When the band of the Si-O stretch of OH bonded to Si (mixed with the bend of OH bonded to Si; motion of the slab's own bonds; the lower in wavenumber of 2 such; one mode per cell) at the reacting site before the step Zr-O-H* + Hf(NMe2)4 → Zr-O-Hf(NMe2)3* + HNMe2 (earlier: ZrCl4 binds at O-H and loses Cl as HCl, then H2O replaces the grafted group's Cl with OH, releasing HCl (three times)) on α-cristobalite SiO2(101) with 4.9 single silanols per nm² (1.6 nm² cell) is calculated with GGA-PBEsol (remark: not checked against measurements; rough, from few k-points), the per-cell infrared absorption intensity summed over x and y in the surface plane is 120 km/mol. When the band of the Ga-O stretch of OH bonded to Ga (one mode per cell) at the reacting site before the step O-SiH2(NEt2)* + H2O → O-SiH2(OH)* + HNEt2 (earlier: SiH2(NEt2)2 binds at O-H and loses NEt2 as HNEt2) on amorphous InGaZnO4 with 6.9 OH per nm² (1.2 nm² cell) is calculated with GGA-PBEsol (remark: not checked against measurements; one small patch, and a learned potential made the glass), the absolute IR intensity A per cell (E-field perpendicular to the surface) is 14 km/mol. When the band of the bend of OH bonded to three Ti (2 modes per cell) at the reacting site before the step O-H* + SiMe3(NMe2) → O-SiMe3* + HNMe2 on TiN(111) with a full layer of O on the sites of the next N layer and H on one O in three (simulation cell of 0.9 nm²) is calculated with rev-vdW-DF2 (remark: not checked against measurements; an idealized termination), the absolute IR intensity A per cell (E-field perpendicular to the surface) is 0.0 km/mol. When the band of the bend of NH bonded to two Si (mixed with the antisymmetric Si-N stretch of NH bonded to two Si; 2 modes per cell) at the reacting site after the step O-H* + HfCl4 → O-HfCl3* + HCl on β-Si3N4(0001) with OH and NH coverages of 6.0 and 6.0 nm⁻² (simulation cell of 1.5 nm²) is calculated with GGA-PBEsol (remark: not checked against measurements; the product may have lower forms), the absolute IR intensity A per cell (E-field perpendicular to the surface) is 23 km/mol. When the band of the bend of OH bonded to two Zr (the higher in wavenumber of 2 such; 3 modes per cell) at the reacting site after the step O-H* + SiMe3(NMe2) → O-SiMe3* + HNMe2 on hydroxylated (001)-oriented monoclinic ZrO2 surface with 7.5 × 10¹⁴ bridging OH/cm² (simulation cell of 1.1 nm²) is calculated with GGA-PBEsol (remark: not checked against measurements; the product may have lower forms), the absolute IR intensity A per cell (E-field perpendicular to the surface) is 2.7 km/mol. We ran GGA-PBEsol on the band of the torsion of SH2 bonded to Zn (one mode per cell) at the reacting site after the step S-H* + MoO2Cl2 → S-MoO2Cl* + HCl on (110) face of zinc-blende ZnS covered with one H2S per outermost zinc atom, with one in three molecules dissociated into SH and H (simulation cell of 1.2 nm²) (remark: not checked against measurements; the product may have lower forms; less sure, as it couples to atoms that were held) and found that its absolute IR intensity A per cell (E-field perpendicular to the surface) is 2.6 km/mol. When the band of the antisymmetric C-H stretch of CH3 bonded to N (one mode per cell) at the reacting site after the step Ge-H* + Hf(NEtMe)4 → Ge-NEtMe* + HfH(NEtMe)3 on H-terminated Ge(100)-(2×1) (one H per dimer atom) (simulation cell of 1.3 nm²) is calculated with r²SCAN+rVV10 (remark: not checked against measurements; the product may have lower forms), the absolute IR intensity A per cell (E-field perpendicular to the surface) is 4.3 km/mol. We ran r²SCAN+rVV10 on the band of the scissor of NH2 bonded to Si (4 modes per cell) on Si(100)-(2×1), with one NH2 and one H on each dimer, and every NH2 on the same side of the row (1.2 nm² cell) (remark: not checked against measurements) and found that its absolute IR intensity A per cell (E-field perpendicular to the surface) is 41 km/mol. When the band of the bend of OH bonded to two La and Mo (the lower in wavenumber of 2 such; one mode per cell) at the reacting site after the step O-H* + MoO2Cl2 → O-MoO2Cl* + HCl on hydroxylated hexagonal La2O3(0001), with 10.0 OH per nm² (1.2 nm² cell) is calculated with GGA-PBEsol (remark: not checked against measurements; one of several forms of this termination; the product may have lower forms), the absolute IR intensity A per cell (E-field perpendicular to the surface) is 1.2 km/mol. When the band of the bend of CH bonded to two C (mixed with the C-C stretch of CH bonded to two C; antisymmetric deformation of CH3 bonded to C; the highest in wavenumber of 7 such; one mode per cell) at the reacting site after the step O-H* + Hf(MeCp)2Me(OMe) → O-Hf(MeCp)2(OMe)* + CH4 on hydroxyl-terminated α-Al2O3(0001) (15.3 μ-OH/nm²) (simulation cell of 1.4 nm²) is calculated with GGA-PBEsol (remark: not checked against measurements; the product may have lower forms), the absolute IR intensity A per cell (E-field perpendicular to the surface) is 5.2 km/mol. We ran rev-vdW-DF2 on the band of the rock of CH3 bonded to O (2 modes per cell) at the reacting site before the step OMe* → O* + CH3* (earlier: OMe is adsorbed alone) on uncovered (111) face of rhodium (simulation cell of 1.0 nm²) (remark: not checked against measurements) and found that its absolute IR intensity A per cell (E-field perpendicular to the surface) is 0.0 km/mol. We ran rev-vdW-DF2 on the band of the antisymmetric Ru-C stretch of CH2 bonded to C and Ru (mixed with the skeletal bend at C bonded to three C and Ru; torsion of CH3 bonded to C; 2 modes per cell) at the reacting site after the step Ru(dmbd)(CO)3 → Ru(dmbd)(CO)2* + CO* (dmbd = 2,3-dimethylbutadiene) on uncovered (110) face of tungsten (simulation cell of 1.1 nm²) (remark: not checked against measurements; the product may have lower forms) and found that its absolute IR intensity A per cell (E-field perpendicular to the surface) is 0.2 km/mol. We ran GGA-PBEsol on the band of the umbrella of CH3 bonded to N (3 modes per cell) at the reacting site after the step Si-H* + Hf(NEtMe)4 → Si-Hf(NEtMe)3* + HNEtMe on H-terminated Si0.5Ge0.5(100)-(2×1) (one H per dimer atom) (simulation cell of 1.2 nm²) (remark: not checked against measurements; one random arrangement of the alloy; the product may have lower forms) and found that its absolute IR intensity A per cell (E-field perpendicular to the surface) is 3.6 km/mol. When the band of the antisymmetric Mo-O stretch of O bonded to Ga and Mo (mixed with the Ga-O stretch of O bonded to Ga and Mo; one mode per cell) at the reacting site after the step MoO2Cl2 → MoO2Cl* + Cl* on pristine β-Ga2O3(010) (simulation cell of 1.4 nm²) is calculated with r²SCAN+rVV10 (remark: not checked against measurements; other bonds also changed, which the equation doesn't show; the product may have lower forms), the absolute IR intensity A per cell (E-field perpendicular to the surface) is 27 km/mol. We ran r²SCAN+rVV10 on the band of the symmetric Si-C stretch of CH3 bonded to Si (mixed with the Si-C stretch of CH3 bonded to Mg and Si; one mode per cell) at the reacting site after the step SiMe3(NMe2) → SiMe3* + NMe2* on MgO(100), clean surface (simulation cell of 1.4 nm²) (remark: not checked against measurements; the product may have lower forms) and found that its absolute IR intensity A per cell (E-field perpendicular to the surface) is 0.8 km/mol. When the band of the bend of CH bonded to two C and two Mo (mixed with the bend of CH bonded to two C and Mo; the 4th highest in wavenumber of 5 such; 2 modes per cell) at the reacting site after the step C5H5* → C5H4* + H* (earlier: Cp is adsorbed alone) on bare Mo(110) (1.1 nm² cell) is calculated with GGA-PBEsol (remark: not checked against measurements; the product may have lower forms), the absolute IR intensity A per cell (E-field perpendicular to the surface) is 0.4 km/mol.